Calculated properties

We ran HSE06-D3(BJ)//r²SCAN+rVV10 with a CCSD(T) cluster correction on the etch step (*O)Si(OH)3 + HF(g) → *OH + SiF(OH)3(g) (HF breaking the last Si-O back bond; once the site has reacted with 2 H2O) on amorphous SiO2 surface with a coverage of 4.1 OH/nm² (reaction site: Si, initial bonds to O: 1.61, 1.61, 1.63 and 1.65 Å, bond broken: 1.63 Å, cell area: 1.45 nm²) (remark: not checked against measurements; one patch of a glass that a learned potential made; one site of one small amorphous model; the surface is metastable, as it has a lower form) and found that its initial-state adsorption energy E_ad (negative for binding) is -0.61 eV, its reaction energy from separated reactants to separated products is 0.34 eV, its reaction energy ΔE_r (free reactants to adsorbed products, desorption excluded) is -0.71 eV and its energy required to desorb the volatile reaction product is 1.06 eV.